Computed values

## Sn2GeSiO8 in Pm, +1.5% biaxial strain in the (001) plane
PBE results
directionally averaged hole effective mass (harmonic mean): 1.619 mₑ
elastic strain energy: 4.092 meV/atom
half-trace of the in-plane stress tensor (compression negative): 4.337 GPa

## intermetallic AgInCuSn in Pm, #6, biaxially strained by -2.4% in the (001) plane
PBEsol results
maximum first-shell bond length around indium: 3.235 Å

## ordered GeS0.25Se0.75 in Pm, #6, +1% axial strain in the [100] direction
r²SCAN+rVV10 results
elastic strain energy: 0.120 meV/atom
uniaxial stress (tension positive): 0.229 GPa

## Pb4SnTe5 in C2/m
MACE-MPA-0 (machine-learned potential) results
formation energy per atom: -0.41 eV/atom

## ordered W0.25Mo0.75Te2 in Pmm2, #25, biaxially strained by +1.6% in the (010) plane
HSE06@PBE results
computed band gap: 1.05 eV

## InWO3 (indium tungsten oxide) in Pm-3m, #221, under uniaxial strain of +1.5% in the [001] direction, other dimensions fixed
PBEsol results
elastic strain energy: 3.309 meV/atom
uniaxial stress (tension positive): 5.467 GPa

## ordered CuIn0.5Ga0.5O2 in P-3m1, #164
MACE-MPA-0+D3(BJ) (machine-learned potential) results
remark: without LO-TO splitting
highest optical phonon frequency at Γ: 679 cm^-1

## intermetallic Ni3Cu3Sn2 in Pmm2, #25
PBEsol results
near-Fermi-level density of states (DOS, window half-width ≈ 0.2 eV): 0.509 states/eV per atom